Simulation summary

## cubic CaCl₃Cs
HSE06 results
net magnetic moment μ: 0.00 μ_B/atom